## Ni3(BO3)2 in Pnnm
DFT-r2SCAN results
ρ: 4.91 g cm⁻³
decomposition energy ΔEd (compound minus competing phases): -9 meV/atom
atomisation energy per atom: 5.76 eV per atom

## CdAsP in Pna21
DFT-HSE06 results
computed direct band gap: 1.90 eV
computed band-gap energy (incl. SOC): 1.82 eV

## La8Ti8Sb7PO48 in P312
HSEsol results
computed bandgap: 4.60 eV

## NbPtSi(001) in Pnma
DFT-r2SCAN results
E_surf: 2.32 J/m²